First-principles data

When ordered AlAs<sub>0.5</sub>P<sub>0.5</sub> (I-42d, tetragonal) is calculated with r²SCAN, the refractive indices for light polarised (across c) is 2.796 and the refractive indices for light polarised (along c) is 2.795. When Al<sub>2</sub>PbO<sub>4</sub> (Ama2, orthorhombic) is calculated with r²SCAN, the refractive indices for light polarised (along a) is 1.875, the refractive indices for light polarised (along b) is 1.841 and the refractive indices for light polarised (along c) is 1.877. As measured, Al2PbO4 (phase not stated) has a refractive index of 1.91 (at 589 nm, in the basal plane) and a refractive index of 1.85 (at 589 nm, along c). We ran r²SCAN on AlPO4 (I-4) and found that its refractive indices for light polarised (across c) is 1.449 and its refractive indices for light polarised (along c) is 1.452. Measurements on AlPO4 (rhombohedral) find a refractive index of 1.5338 (single crystal, at 589 nm, along c, 298 K). Measurements on AlPO4 (α, P3121) find a refractive index of 1.521 (at 632.8 nm, in the basal plane). We ran r²SCAN on 18H-SiC (P3m1) and found that its refractive indices for light polarised (across c) is 2.561 and its refractive indices for light polarised (along c) is 2.607. In experiments on SiC (6H, P63mc), the refractive index is 2.55 (in the basal plane, 300 K, infrared). In experiments on SiC (moissanite, P63mc), the refractive index is 2.654 (single crystal, at 755 nm, along c). We ran r²SCAN on Al<sub>14</sub>Ca<sub>11</sub>O<sub>32</sub> (C2, monoclinic) and found that its refractive indices for light polarised (at θ = 79° from z and φ = 180° from x) is 1.594 and its refractive indices for light polarised (at θ = 11° from z and φ = 0° from x) is 1.604. When Ge3Si13 (P1) is calculated with r²SCAN, the refractive indices for light polarised (at θ = 76° from z and φ = 164° from x) is 3.498, the refractive indices for light polarised (at θ = 39° from z and φ = 55° from x) is 3.499 and the refractive indices for light polarised (at θ = 55° from z and φ = −95° from x) is 3.499. When wurtzite BeSe is calculated with r²SCAN, the refractive indices for light polarised (across c) is 2.351 and the refractive indices for light polarised (along c) is 2.378. When ordered MgSe<sub>0.5</sub>S<sub>0.5</sub> (P-4m2, tetragonal) is calculated with r²SCAN, the refractive indices for light polarised (across c) is 2.003 and the refractive indices for light polarised (along c) is 2.004. When Ti3Pd4Sb4 (I-42m) is calculated with r²SCAN, the refractive indices for light polarised (across c) is 4.511 and the refractive indices for light polarised (along c) is 4.468. When ordered BeTe<sub>0.6</sub>Se<sub>0.4</sub> (I-4m2, tetragonal) is calculated with r²SCAN, the refractive indices for light polarised (across c) is 2.538 and the refractive indices for light polarised (along c) is 2.532. When Be<sub>2</sub>GeSiN<sub>4</sub> (I-4, tetragonal) is calculated with r²SCAN, the refractive indices for light polarised (across c) is 2.141 and the refractive indices for light polarised (along c) is 2.158.